crystal  system  functional  remark  mean length of the stretching bonds [Å]
a-SiO2 with 4.1 surface OH sites per nm²  band of the antisymmetric C-H stretch of CH3 bonded to C (2 modes per cell) at the reacting site after the step O-H* + (O)2Hf(NEtMe)2* → (O)3Hf(NEtMe)* + HNEtMe (earlier: Hf(NEtMe)4 binds at O-H and loses NEtMe as HNEtMe, then the grafted group loses NEtMe as HNEtMe to another O-H), computational cell 1.5 nm² in area  PBEsol  one small patch, and a learned potential made the glass; the product may have lower forms  1.103